## shorted FeCAP made of (001)-oriented Pca21 HfO2 and (111)-oriented, nitrogen-terminated NbN electrodes, 8-cation-layer film, NaCl-type NbN coherently strained to it, single domain, atomically abrupt interfaces, cubic fluorite as the polarization reference
TASK on r²SCAN+rVV10 geometries results
remark: not checked against measurements; an electrode reconstructed
electric field in the film perpendicular to the interfaces (positive in the polarisation direction): 6.7 MV/cm

## low-density amorphous InGaZnO4 (5.24 g/cm³), Zn atom (bonded to 5 O at 2.00 to 2.27 Å) (the higher in coupling of 2 such), sample 6, generated by quenching, no defect introduced
r2SCAN meta-GGA results
remark: such values missed their lab check; a learned potential made the glass
⁶⁷Zn NQCC (C_Q): 28.1 MHz
ηQ: 0.28

## reaction Mo((CH3)3CN)2N* → Mo((CH3)3CN)2* + N* on Mo/N-terminated β-Mo2N(001)
rev-vdW-DF2 results
remark: this method puts whole depositions too far uphill; the program warned about an electronic state
reaction energy at infinite separation of the adsorbed species: -0.68 eV

## WSi2, (210) slab, C11b structure, unreconstructed, vicinal to (110)
DFT (PBEsol) results
remark: not checked against measurements
electron work function: 4.71 eV